DFT results

We ran DD-RSH-CAM on cerium incorporated on the aluminum sublattice in ordered In0.25Al0.75P [P-43m] (alloy with ordered site occupancies) and found that its d_min(Ce–P), q = 0 is 2.73 Å and its off-center displacement of Ce (charge state 0) is 0.08 Å.